Simulation summary

[HSE06 ΔSCF on r2SCAN+rVV10 geometries] HfO₂(1̄11) (monoclinic, hydroxylated, 2.3 terminal OH nm⁻² + 2.3 bridging OH nm⁻²), surface Hf atom (bonded to 6 O, and to F of the adsorbate; 1.9 Å below the adsorbate-free surface's top heavy atom) beside intact adsorbed hexafluorobutadiene, 0.76 nm⁻² coverage (remark: its lab check passed, but had no case like this; its calibration, in a metal, may not carry over; a bond of the surface opens; less sure for a transition metal in a compound): Hf 4f7/2 binding energy (referenced to the vacuum level of the adsorbate-free surface, calibrated to one measured line) = 21.52 eV
[r2SCAN ΔSCF on r2SCAN+rVV10 geometries] α-cristobalite SiO₂ (101) with silanol number αOH = 4.9 nm⁻² (single silanols), Hf atom (in C13H17HfO; bonded to O and 10 C, and to O of the surface) of the adsorbed product of the step O-H* + Hf(MeCp)2Me(OMe) → O-Hf(MeCp)2(OMe)* + CH4, 0.61 nm⁻² coverage (remark: its lab check passed, but had no case like this; its calibration, in a metal, may not carry over; the product may have lower forms; less sure for a transition metal in a compound): Hf 4f7/2 binding energy (referenced to the vacuum level of the adsorbate-free surface, calibrated to one measured line) = 21.87 eV